## Cu (space group Fm-3m), interstitial O, most stable site, O next to 6 Cu, O taken from H2O with release of H2
PBEsol on rescaled r²SCAN geometries results
remark: the same calculation in r2SCAN missed its lab check on heats of solution
E_sol (no ZPE): 2.88 eV
zero-point-corrected dissolution energy (zero-point term from r²SCAN): 2.66 eV

## carbon-doped oxide (SiCOH) with two CH3 for every three Si (amorphous Si₂₇C₁₈O₄₅H₅₄ model), one NH3 molecule, lowest-energy site in one cell, centered 2.29 Å from the nearest atom of the pristine glass, shortest contact N–Si 2.03 Å
PBE0-D3(BJ) on r²SCAN+rVV10 geometries results
remark: not checked against measurements; the glass is a bond-switching model
E(host + dissolved gas) − E(host) − E(free gas): -0.47 eV

## interstitially incorporated Ta in amorphous TaN, largest-void insertion with ionic relaxation, mean of the per-site values
PBEsol on r²SCAN geometries results
remark: not checked against measurements; a learned potential made the glass
insertion energy relative to bulk Ta: -0.10 eV

## trigonal W₂C (tungsten hemicarbide) (space group P3̄1m), ruthenium incorporated on the tungsten sublattice, rich conditions defined by equilibrium with the elemental solids or by vacancy formation energies falling to zero, other intermetallic or compound phases disregarded
DFT (r2SCAN) results
remark: not checked against measurements
defect formation energy of dissolved Ru, W-rich chemical potentials, bulk Ru reference: 0.56 eV
defect formation energy of dissolved Ru, C-rich chemical potentials, bulk Ru reference: 0.52 eV

## interstitially incorporated Mo in amorphous Ta₂O₅, q = +2, midgap Fermi level, mean over the most stable site in each supercell
HSE06 on r²SCAN geometries results
remark: not checked against measurements; a learned potential made the glass
solution energy referenced to the isolated Mo atom: -5.73 eV

## hexagonal AlCTi₂ (space group P6₃/mmc), copper incorporated on the aluminum sublattice
RPBE on r²SCAN geometries results
remark: not checked against measurements
Cu impurity formation energy, referenced to bulk Cu and bulk Al: 1.33 eV

## interstitially incorporated Rh in amorphous W₅₀Si₂₀N₃₀, largest-void insertion with ionic relaxation, mean of the per-site values
RPBE on r²SCAN geometries results
remark: not checked against measurements; a learned potential made the glass
insertion energy relative to bulk Rh: 0.19 eV

## tetragonal WSi₂ (tungsten silicide) (space group I4/mmm), tantalum incorporated on the silicon sublattice
optB86b-vdW on r²SCAN geometries results
remark: not checked against measurements; may not be converged with the cell's size
Ta impurity formation energy, referenced to bulk Ta and bulk Si: 2.47 eV

## an extra Sc atom in hydrogenated amorphous silicon carbonitride (SiCN:H) with 39% H, charge +3, Fermi level at mid-gap, mean over cells' lowest sites
DFT (r2SCAN) results
remark: not checked against measurements; the glass is a bond-switching model; the glass settled further in some cells
insertion energy relative to bulk Sc: 3.09 eV
solution energy referenced to the isolated Sc atom: -0.92 eV

## hexagonal AlNTi₂ (space group P6₃/mmc), cobalt incorporated on the nitrogen sublattice
RPBE on r²SCAN geometries results
remark: not checked against measurements
defect formation energy of dissolved Co, chemical potentials set by bulk Co and N₂: 6.25 eV

## interstitial metal impurity, Ag, in hydrogenated amorphous Si with 10 at.% H, q = 0, average of the lowest-energy sites of the cells
DFT (r2SCAN) results
remark: not checked against measurements; a learned potential made the glass; charge or spin leaves the guest in some cells; the glass settled further in some cells
insertion energy relative to bulk Ag: 0.52 eV
solution energy referenced to the isolated Ag atom: -2.36 eV

## interstitially incorporated Mo in amorphous AlN, q = +3, midgap Fermi level, mean over the most stable site in each supercell
DD-PBE0 on r²SCAN geometries results
remark: not checked against measurements; a learned potential made the glass
solution energy referenced to the isolated Mo atom: -1.77 eV

## interstitial Cu impurity in hydrogenated silicon carbonitride dielectric (amorphous SiCN:H, [H] = 39 at.%), q = -1, midgap Fermi level, mean over the most stable site in each supercell
DD-PBE0 on r²SCAN geometries results
remark: not checked against measurements; the glass is a bond-switching model
solution energy referenced to the isolated Cu atom: -1.15 eV

## amorphous H₁₂Si₁₀₈ (a-Si:H, 10 at.% H), one NO molecule, lowest-energy site in one cell, centered 2.22 Å from the nearest atom of the pristine glass, shortest contact N–H 2.40 Å
r²SCAN on r²SCAN+rVV10 geometries results
remark: not checked against measurements; a learned potential made the glass; the search can miss sites where the gas takes an electron or reacts; for the intact gas, which may also react with the glass
E(host + dissolved gas) − E(host) − E(free gas): 0.11 eV

## Ir (space group Fm-3m), interstitial B, most stable site, B next to 6 Ir, B taken from α-rhombohedral B
PBEsol on rescaled r²SCAN geometries results
remark: the same calculation in r2SCAN missed its lab check on heats of solution
E_sol (no ZPE): 1.06 eV

## an extra Ru atom in amorphous LaAlO3, charge +1, Fermi level at mid-gap, mean over cells' lowest sites
r²SCAN+rVV10 on r²SCAN geometries results
remark: not checked against measurements; a learned potential made the glass
insertion energy relative to bulk Ru: 2.68 eV
solution energy referenced to the isolated Ru atom: -3.99 eV

## TiSi (space group Pnma), interstitial F, most stable site, F next to 4 Ti and 4 Si, F taken from HF with release of H2
r²SCAN+rVV10 on rescaled r²SCAN geometries results
remark: not checked against measurements
E_sol (no ZPE): 2.17 eV
zero-point-corrected dissolution energy (zero-point term from r²SCAN): 2.12 eV

## orthorhombic TiSi₂ (titanium disilicide) (space group Fddd), zinc incorporated on the titanium sublattice, rich conditions defined by equilibrium with the elemental solids or by vacancy formation energies falling to zero, other intermetallic or compound phases disregarded
optB86b-vdW on r²SCAN geometries results
remark: not checked against measurements
defect formation energy of dissolved Zn, Ti-rich chemical potentials, bulk Zn reference: 3.52 eV
defect formation energy of dissolved Zn, Si-rich chemical potentials, bulk Zn reference: 1.87 eV

## cubic Ni₃Si (trinickel silicide) (space group Pm3̄m), H bound to the Si vacancy, H coordinated by 3 Ni, vacancy formation energy included, H referenced to H₂ gas and removed Si to elemental Si
PBEsol on rescaled r²SCAN geometries results
remark: not checked against measurements
E_sol (no ZPE): 3.44 eV
zero-point-corrected dissolution energy (zero-point term from r²SCAN): 3.51 eV

## hexagonal Pd₂Si (dipalladium silicide) (space group P6̄2m), O bound to the Pd vacancy, the lowest of the inequivalent Pd sites, O next to 2 Si, including the vacancy's formation, O taken from H2O with release of H2, removed Pd referred to the pure element
r²SCAN+rVV10 on rescaled r²SCAN geometries results
remark: not checked against measurements; the whole cell distorts, so it may depend much on the cell's size
E_sol (no ZPE): 2.43 eV
zero-point-corrected dissolution energy (zero-point term from r²SCAN): 2.20 eV

## amorphous phosphosilicate with a 1:8 phosphorus-to-silicon atom ratio (represented by Si₃₂P₄O₇₄), one triplet O2 molecule, min.-energy site, 1 cell, d(center–nearest atom) = 2.97 Å in pristine glass, min. contact d(O···O) = 2.89 Å
r²SCAN on r²SCAN+rVV10 geometries results
remark: not checked against measurements; the glass is a bond-switching model; the search can miss sites where the gas takes an electron or reacts
E(host + dissolved gas) − E(host) − E(free gas): -0.06 eV

## an extra Sn atom in amorphous SiOₓ with x = 1.5, charge 0, mean over cells' lowest sites
r²SCAN+rVV10 on r²SCAN geometries results
remark: not checked against measurements; the glass is a bond-switching model
insertion energy relative to bulk Sn: 2.24 eV
solution energy referenced to the isolated Sn atom: -1.15 eV

## single Ca interstitial in amorphous sp² BN, q = +2, midgap Fermi level, mean over the most stable site in each supercell
PBEsol on r²SCAN geometries results
remark: not checked against measurements; the glass is a bond-switching model; the glass settled further in some cells
insertion energy relative to bulk Ca: -1.82 eV
solution energy referenced to the isolated Ca atom: -3.93 eV

## Ti2N (space group P42/mnm), interstitial Li
DFT (r2SCAN) results
remark: not checked against measurements
E_sol(Li) vs. bulk Li: 3.61 eV